Computed values

When K₂CdSnBi₂ (space group P3m1, trigonal) (constrained to the K₂PbSnBi₂ lattice) is calculated with DFT (PBEsol), the mean nearest-neighbour distance is 3.125 Å and the Cd-site bond length averaged over the 3 nearest neighbours is 2.730 Å.